Calculated properties

formula & space group & functional & result \\
\hline
CrSeS & R3m & r²SCAN+rVV10 & volume 20 A^3/atom \\
CaSc3S4 & Cmmm & r2SCAN & mean Bader charge on calcium atoms 1.41 e; mean Bader charge on scandium atoms 1.65 e; mean Bader charge on sulfur atoms -1.59 e \\
trigonal CsMgCrF6 & P312, no. 149 & r²SCAN+U & depth of the opposite-spin VBM below the overall VBM 2.21 eV; conduction band edge splitting ΔE_c between spin channels 0.91 eV \\
triclinic AgCr2O6 & P-1, no. 2 & r²SCAN+U & average QTAIM atomic volume of Ag 16.7 Å3; average QTAIM atomic volume of Cr 7.7 Å3; average QTAIM atomic volume of O 16.3 Å3 \\
orthorhombic Ca2Pd2Al & Fdd2, no. 43 & r2SCAN & volume 22 A^3/atom \\
tetragonal MnFe3Si8 & P4/mmm, no. 123 & r2SCAN & imaginary dielectric function ε_2 (interband only) at 3 eV 12; imaginary dielectric function ε_2 (interband only) at 5 eV 18 \\
orthorhombic LiBi3O4Br2 & Amm2, no. 38 & HSE06 & theoretical smallest direct gap 4.00 eV; theoretical band gap including spin-orbit coupling 2.81 eV; theoretical smallest direct gap including spin–orbit coupling (SOC) 3.41 eV \\
orthorhombic CdH2SBr2 & Cmc2_1, no. 36 & r²SCAN+rVV10 & effective mass of electrons 0.38 m_e \\
orthorhombic HfZr2IrAu2Al3 & Amm2, no. 38 & r2SCAN & colour parameter L* 75; a* 0.00; CIELAB b* (+ yellow, − blue) 2; CIELAB chroma 2 \\
monoclinic Ni2Sn5 & C2/c, no. 15 & r2SCAN & unscreened Drude plasma frequency ħω_p 4.77 eV; minimum principal-axis bare plasma energy ħω_p,min 4.00 eV; energy of the lowest-lying plasmon 14.47 eV; plasmonic quality factor −ε_1/ε_2 at 633 nm 0.39; solar absorptance α_s (opaque) 30 %; luminous transmittance of a 10 nm thick film 13 % \\
orthorhombic Ag2InSnS4 & Pmn2_1, no. 31 & r²SCAN+rVV10 & average QTAIM atomic volume of Ag 22.4 Å3; average QTAIM atomic volume of In 19.4 Å3; average QTAIM atomic volume of Sn 22.3 Å3; average QTAIM atomic volume of S 27.6 Å3 \\
HfTi2GaC & P4/mmm & r2SCAN & V_zz(C) 0.51 ×10²¹ V/m²; EFG asymmetry parameter η at the C site 0.00 \\
PuH2 & Fm-3m & r2SCAN & imaginary dielectric function ε_2 (interband only) at 3 eV 6.7; imaginary dielectric function ε_2 (interband only) at 5 eV 4.7 \\
monoclinic Ba2LaAg5S6 & C2/m, no. 12 & r2SCAN & splitting of the top two valence bands 0.23 eV \\
tetragonal La2Rh3PdAs4 & P-4m2, no. 115 & r2SCAN & occupation n_4d per Pd atom 9.2; normalized first moment of the occupied Pd 4d projected density of states about E_F -3.41 eV; occupation n_4s per As atom 1.5; normalized first moment of the occupied As 4s projected density of states about E_F -11.76 eV; occupation n_4p per As atom 3.4; normalized first moment of the occupied As 4p projected density of states about E_F -4.04 eV \\
tetragonal SrFeCl4 & I4_122, no. 98 & r²SCAN+U+rVV10 & magnetic moment per atom 0.0 Bohr magnetons per atom \\
hexagonal Ti6Si2P & P-62m, no. 189 & r2SCAN & volume 15 A^3/atom \\
tetragonal Y3Mg2Zn & P4/mmm, no. 123 & r2SCAN & μ_0M_s 0.020 T; spin polarisation P(E_F) 4 % \\
rhombohedral Ag2Zn3Al3 & R32, no. 155 & r2SCAN & formation energy per atom 0.0 eV per atom \\
tetragonal BaAu2GaSn & P4/nmm, no. 129 & r2SCAN & imaginary dielectric function ε_2 (interband only) at 0.5 eV 51; imaginary dielectric function ε_2 (interband only) at 0.75 eV 39; imaginary dielectric function ε_2 (interband only) at 1 eV 35; imaginary dielectric function ε_2 (interband only) at 1.25 eV 36; imaginary dielectric function ε_2 (interband only) at 1.5 eV 22; imaginary dielectric function ε_2 (interband only) at 2 eV 18 \\
Nb4InSnC2 & P-6m2 & r2SCAN & mean Bader charge on niobium atoms 1.25 e; mean Bader charge on indium atoms -0.55 e; mean Bader charge on tin atoms -0.66 e; mean Bader charge on carbon atoms -1.89 e \\
hexagonal LaFe6Si6 & P6/mmm, no. 191 & r2SCAN & first-neighbor distance r(Si–Si) 2.32 Å; minimum iron–silicon bond distance d_min 2.44 Å; minimum lanthanum–silicon bond distance d_min 2.85 Å \\
trigonal EuGeTeO6 & P312, no. 149 & HSE06 & theoretical smallest direct gap 0.43 eV \\
rhombohedral La2CCl & R-3m, no. 166 & r2SCAN & unscreened Drude plasma frequency ħω_p 3.50 eV; minimum principal-axis bare plasma energy ħω_p,min 1.77 eV; energy of the lowest-lying plasmon 11.34 eV; interband transition threshold 0.40 eV; solar absorptance α_s (opaque) 65 %; luminous transmittance of a 10 nm thick film 66 % \\